crystal; space group; system; functional; remark; result
lithium metatitanate; C2/c, No. 15; -; DFT-r2SCAN; -; "calculated widest gap near the Fermi level 2.930 eV; calculated gap between filled and empty levels 2.930 eV"
SrPd2P4; I4/mmm, No. 139; -; PET-OMAD-S (machine-learned potential); -; volume 19.0 Å³ per atom
Ba3Ca; P-6m2; (11-20) surface, 6.3 Å film; DFT-r2SCAN; -; "mean distance to the nearest neighbour 4.157 Å; distance between the film's outermost nuclei 4.854 Å; shortest distance between two atoms 3.881 Å"
TlFeSe2; C2/m; (100) surface, 10.3 Å film; DFT-r2SCAN; "not the ground state; doubtful"; work function 4.01 eV
SrMg4AgZn2; R-3m, No. 166; Cd replacing Ag, 25% Cd-doped; DFT-PBEsol; -; density of states within about 0.4 eV of the Fermi level 0.425 states/eV per atom
HfZr2MoC4; C2/m, No. 12; (010) face, 4.8 Å thick layer; DFT-PBEsol; -; "mean distance to the nearest neighbour 2.144 Å; distance between the film's outermost nuclei 3.328 Å; shortest distance between two atoms 2.010 Å"
NbWS4; Cm, No. 8; two-dimensional structure, 2-layer; DFT (LDA); -; work function 6.27 eV
MgScIr4Ga2; P4/mmm, No. 123; neutral Ir on the Ga site (site 1 of 2), 32-atom simulation cell; DFT (LDA); -; density of states within about 0.4 eV of the Fermi level 0.394 states/eV per atom